Simulation summary

Task: estimate the PET-OMAD-S (machine-learned potential) result for Ir3Ru [Pm-3m, cubic].
Answer: energy relative to the I4/mmm structure -0.41 meV/atom